{"compound": "Ga segregant at the Ta-terminated Cu(111)/WC-type TaN(0001) coincidence interface", "system": "one solute atom per 0.66 nm², matched at 4:3 surface cells, rotated by 30°, TaN strained by -0.6% and -0.6%", "method": "r2SCAN meta-GGA", "remark": "not checked against measurements; an idealized interface, with no sites tried inside the TaN; the host has moments that may be an artifact; the conductor would break within itself first", "ΔE_seg (free surface) for a solute moving from a bulk Cu substitutional site onto the TaN fracture surface, negative if bound [eV]": -0.34}
{"compound": "germanium (Ge)", "system": "H at an interstitial site (Hᵢ), at the measured lattice, charge 0, spin 1/2, about D3d symmetry, nucleus: H with 2 Ge at 1.67 to 1.68 Å, part of the defect, 1.67 Å from the atom with the most spin", "method": "HSE06 hybrid DFT", "remark": "this charge is never the stable one; probably depends on the cell's size", "¹H A-tensor principal component of least magnitude [MHz]": -21.4, "¹H principal hyperfine coupling constant (intermediate in magnitude) [MHz]": -59.0, "strongest principal component of the ¹H hyperfine interaction [MHz]": -59.0}
{"compound": "m-zirconium oxide", "system": "Ge–Ge defect pair (Ge(Zr)–Ge(Zr)), charge -1, spin 1/2, about C1 symmetry, nucleus: Ge with 3 O at 1.83 to 1.87 Å, part of the defect and with the most spin", "method": "DD-PBE0 on HSE06 geometries", "remark": "this charge is never the stable one", "C_Q(⁷³Ge) [MHz]": 31.9, "spin density integrated over the atom's Voronoi cell [electrons]": 0.476}
{"compound": "theta-aluminium oxide", "system": "vacancy–Mg defect pair (V(Al)–Mg(Al)), charge -1, spin 3/2, on the Al site with 4 O at a mean 1.77 Å and the Al site with 6 O at a mean 1.93 Å, about Cs symmetry, nucleus: O with 3 Al at 1.89 to 1.91 Å and 1 O at 2.17 Å, 5.57 Å from the atom with the most spin", "method": "PBEsol on HSE06 geometries", "remark": "the ground state is unsure", "isotropic hyperfine interaction with the oxygen-17 nucleus [MHz]": -5.97, "¹⁷O anisotropic HFCC A_aniso (A∥ = A_iso + 2A_aniso) [MHz]": -25.5, "oxygen-17 quadrupole coupling constant (QCC) [MHz]": -6.55, "spin density integrated over the atom's Voronoi cell [electrons]": 0.479}